{"compound": "a free-standing (-111) film of 6 cation layers cut from monoclinic (P21/c) HfO2", "system": "bare, doped with 1 Ca for Hf and 1 O vacancy per 44 Å² cell, dopants in the outermost cation layer", "method": "r²SCAN+rVV10", "remark": "not checked against measurements", "solution energy (taking up rock-salt CaO and giving off monoclinic HfO2) [eV per Ca]": -0.642, "Δ(E_vac,near − E_vac,far) on doping (faces near to and far from the dopants) [eV]": -0.91}